{"compound": "wurtzite AlN", "space_group": "P63mc", "system": "point defect Os_Al, charge -2, spin 3/2, about C3v symmetry, nucleus: Os with 4 N at 2.10 to 2.21 Å, part of the defect and with the most spin", "method": "DD-PBE0 on HSE06 geometries", "remark": "transition-metal guests' couplings missed their lab check; much of the isotropic part may be the PAW potential's error; the PAW potential made test molecules' isotropic parts too large; the orbital term is left out, and may be large; the isotropic part lacks core polarization", "isotropic hyperfine interaction constant for the osmium-189 nucleus [MHz]": -40.3}
{"compound": "4H-SiC", "space_group": "P63mc", "system": "Os on Si's site, 4H polytype, charge -1, spin 1/2, on the hexagonal site of Si, about Cs symmetry, nucleus: Os with 4 C at 2.00 to 2.06 Å, part of the defect and with the most spin", "method": "PBEsol on HSE06 geometries", "remark": "transition-metal guests' couplings missed their lab check; much of the isotropic part may be the PAW potential's error; the PAW potential made test molecules' isotropic parts too large; the orbital term is left out, and may be large; the isotropic part lacks core polarization", "isotropic hyperfine interaction constant for the osmium-189 nucleus [MHz]": -21.6}